{"formula": "Xe (111) on Sb2Te3 (0001)", "xc": "r²SCAN+rVV10 with HSE06 band edges", "valence band offset (film relative to the substrate) [eV]": -3.29, "conduction band offset (film relative to the substrate) [eV]": 3.46}
{"formula": "β-AlxIn1−xGaO3 (x = 0.75)/β-(AlxGa1−x)2O3 (x = 0.375) heterojunction on β-Al0.75In0.25GaO3(010)", "xc": "a dielectric-dependent hybrid+SOC", "conduction band offset (second layer relative to the first layer) [eV]": 0.246, "theoretical band gap E_g of the first layer [eV]": 5.55, "theoretical band gap E_g of the second layer [eV]": 5.79}
{"formula": "Fm-3m Rh(111) on F-43m GaAs(111)B", "xc": "r²SCAN+rVV10", "shortest distance across the interface [Å]": 2.34, "dipole potential step across the interface [eV]": 0.0460}
{"formula": "Li2S (110) on SnO2 (100)", "xc": "r²SCAN+rVV10 with HSE06 band edges", "valence band offset (film relative to the substrate) [eV]": 2.17, "conduction band offset (film relative to the substrate) [eV]": 3.65}
{"formula": "PtF4 (100) on Si (110), fit 3", "xc": "r²SCAN+rVV10 with HSE06 band edges", "valence band offset (film relative to the substrate) [eV]": -0.432, "conduction band offset (film relative to the substrate) [eV]": 1.75}
{"formula": "bilayer with CaFI on top of HfSeS", "xc": "r²SCAN+rVV10 with HSE06 band edges", "conduction band offset (top layer relative to the bottom layer) [eV]": 2.96}
{"formula": "In (101) grown on Nb2GaC (0001)", "xc": "r²SCAN+rVV10", "work of interfacial separation [J/m²]": 3.28, "shortest distance across the interface [Å]": 2.94, "work function of the film minus that of the substrate [eV]": -0.791}
{"formula": "tetragonal YSi2 (001) grown on InGaSb2 (001) [zincblende (100)]", "xc": "r²SCAN+rVV10", "remark": "this method failed a lab check: work of separation", "work of interfacial separation [J/m²]": 0.832}
{"formula": "film of Nb (110) on cubic C (110)", "xc": "r²SCAN+rVV10 with HSE06 band edges", "remark": "this method failed a lab check: a barrier's change between two metals on one substrate", "E_c − E_F at the interface [eV]": 4.36, "E_F − E_v at the interface [eV]": 0.945}
{"formula": "bilayer with SnS on top of SiH", "xc": "r²SCAN+rVV10", "interlayer binding energy per unit area [meV Å⁻²]": 10.0, "interlayer distance [Å]": 2.71, "interlayer dipole step [eV]": 0.0547}
{"formula": "Fm-3m Pt(111) on Pm-3m NbRh3(111)", "xc": "r²SCAN+rVV10", "work of interfacial separation [J/m²]": 5.06, "shortest distance across the interface [Å]": 2.74, "work function of the film minus that of the substrate [eV]": 0.828}
{"formula": "bilayer with PtTeSe on top of MoTeSe", "xc": "r²SCAN+rVV10 with HSE06 band edges", "conduction band offset (top layer relative to the bottom layer) [eV]": -0.290}
{"formula": "Ta-terminated Ta2N (0001) with a Re (0001) overlayer", "xc": "r²SCAN+rVV10", "work of separation (WoS) [J/m²]": 6.04, "work of adhesion (capped at twice the metal surface energy) [J/m²]": 6.04, "Young's contact angle [degrees]": 28.0, "interfacial distance [Å]": 2.19}
{"formula": "Ge (100) grown on YN (100)", "xc": "r²SCAN+rVV10", "work of interfacial separation [J/m²]": 1.06, "shortest distance across the interface [Å]": 1.99, "dipole potential step across the interface [eV]": 1.86}
{"formula": "ZnTe/CdSe1−xTex (x = 0.5) heterojunction on ZnTe(001)", "xc": "HSE06+SOC", "conduction band offset (second layer relative to the first layer) [eV]": -1.11, "valence band offset (first layer relative to the second layer) [eV]": 0.215, "theoretical band gap E_g of the first layer [eV]": 1.99, "theoretical band gap E_g of the second layer [eV]": 1.10}
{"formula": "Cu–BeTe (110) interface", "xc": "r²SCAN with HSE06 band edges", "remark": "this method failed a lab check: a barrier's change between two contacts on one III–V crystal; this method failed a lab check: a barrier's change between two nitrides or other such compounds on Si or Ge", "E_c − E_F at the interface [eV]": 1.77, "E_F − E_v at the interface [eV]": 0.637}
{"formula": "Cmc21 Si2N2O(100) on I41/amd BaCu2O2(100)", "xc": "r²SCAN+rVV10 with HSE06 band edges", "valence band offset (film relative to the substrate) [eV]": -3.24, "conduction band offset (film relative to the substrate) [eV]": 0.827}
{"formula": "Cu3Au (111) grown on Ti2AlC (0001)", "xc": "r²SCAN+rVV10", "work of interfacial separation [J/m²]": 4.13, "shortest distance across the interface [Å]": 2.55, "work function of the film minus that of the substrate [eV]": 0.171}
{"formula": "PtF4 (010) on CrN (100)", "xc": "r²SCAN+rVV10 with HSE06 band edges", "valence band offset (film relative to the substrate) [eV]": -1.89, "conduction band offset (film relative to the substrate) [eV]": -0.206}
{"formula": "ZnGeAs2 (100) grown on SrBi2Ta2O9 (100)", "xc": "r²SCAN+rVV10", "shortest distance across the interface [Å]": 1.82, "dipole potential step across the interface [eV]": -0.622}
{"formula": "WSi", "sg": "P4/nmm", "xc": "r²SCAN", "G-modulus [GPa]": 182, "Young's modulus [GPa]": 442}
{"formula": "Si (110) grown on HfSiO4 (110), fit 2", "xc": "r²SCAN+rVV10", "work of interfacial separation [J/m²]": 0.949, "shortest distance across the interface [Å]": 1.77, "dipole potential step across the interface [eV]": 1.29}
{"formula": "Y2BiO2 (101) grown on Ni3N (10-11)", "xc": "r²SCAN+rVV10", "work of interfacial separation [J/m²]": 2.32, "shortest distance across the interface [Å]": 1.89, "work function of the film minus that of the substrate [eV]": -0.827}
{"formula": "cubic HfO2 (111) grown on CsH (100)", "xc": "r²SCAN+rVV10", "work of interfacial separation [J/m²]": 0.481, "shortest distance across the interface [Å]": 1.91, "dipole potential step across the interface [eV]": 1.49}